- anatase-type stannic oxide, (100) surface plane, t_film = 8.0 Å: LDA E_surf 1.21 J m⁻²
- Hf₃Ta₂C₅ in Immm: PBEsol+SOC (remark: doubtful: it includes the strain energy of another functional's geometry) formation enthalpy -0.89 eV per atom
- Sb₂SeTe₂ in R3m, 2D form, 2 monolayers: vdW-DF-C09 cleavage energy E_cl 0.50 J m⁻²
- corundum-type Ti2O3 in R-3c, (10-11) surface, 8.3 Å film: PBEsol electronic DOS in a window of about ±0.2 eV centered on the Fermi energy 0.446 states/eV per atom
- O1-nickel dioxide, at a (0001) biaxial strain of -0.5%: PBEsol calculated max. energy gap near E_F 0.775 eV, calculated E_LUMO − E_HOMO 0.775 eV
- Rh in Fm-3m, (111) surface, 6.6 Å film: PBEsol (remark: doubtful: the k-mesh, or the interpolation on it, may be too coarse) electronic DOS in a window of about ±0.2 eV centered on the Fermi energy 1.630 states/eV per atom
- ordered Ge₀.₄Si₀.₆ in C2/m, (001) surface plane, hydrogen-terminated film, 10.7 Å thick: LDA valence band maximum below the vacuum level 4.91 eV
- Sr₂TiSnO₆ in I4/m: PBE lattice parameter a 5.650 Å, length of lattice vector c 8.105 Å, volumetric mass density 5.620 g cm⁻³, nearest-neighbor distance averaged over all atoms 2.117 Å, minimum interatomic distance 1.978 Å